PBE run on anti-NiAs-type niobium(III) nitride finished: density of states within about 0.2 eV of the Fermi energy = 0.204 states/eV per atom, Fermi-surface average of vF = 4.525 10⁵ m/s